Computed values

- Al2ZnNi3 in P4/mmm, No. 123: LDA (remark: doubtful: it includes the strain energy of another functional's geometry) energy of formation -0.6 eV per atom
- TaZr2Hf3N6 in P3m1, No. 156: r2SCAN energy of formation -1.8 eV per atom
- Zn2Mg2HgSeTe4 in Cm, No. 8: MS-B86bl (remark: doubtful: it includes the strain energy of another functional's geometry) energy of formation -0.6 eV per atom
- Pt5TiMg4 in P4/mmm, No. 123: PBEsol energy of formation -0.8 eV per atom
- CuThPO in P4/nmm, No. 129: PBEsol energy of formation -2.1 eV per atom
- WHf2Si2 in P4/mbm, No. 127: PBEsol energy of formation -0.8 eV per atom
- ordered Ba0.25Ca0.75Se in Imma, No. 74: PET-OMat-S (machine-learned potential) energy of formation -2.0 eV per atom
- HgGeO3 in R-3c: LDA (remark: doubtful: it includes the strain energy of another functional's geometry) energy of formation -1.3 eV per atom
- CdK2Cs2As2 in R-3m, No. 166: SevenNet-l3i5 (machine-learned potential) energy of formation -0.4 eV per atom
- AgPSe in Pnma: r2SCAN energy of formation -0.1 eV per atom
- SnPd6Sr2 in C2/m, No. 12: optB86b-vdW (remark: doubtful: it includes the strain energy of another functional's geometry) energy of formation -0.6 eV per atom
- HgTl2SiSe4 in I-42m, No. 121: r2SCAN energy of formation -0.5 eV per atom
- GaInAg2Mg4S8 in Amm2, No. 38: vdW-DF3-opt1 (remark: doubtful: it includes the strain energy of another functional's geometry) energy of formation -1.1 eV per atom
- BaPtAuBiSb in P21/m: r2SCAN energy of formation -0.8 eV per atom
- Pb2HgBr4 in C2/m, No. 12: LDA (remark: doubtful: it includes the strain energy of another functional's geometry) energy of formation -0.9 eV per atom
- ordered Ga0.7Al0.3 in C2/m, No. 12: LDA (remark: doubtful: it includes the strain energy of another functional's geometry) energy of formation 0.1 eV per atom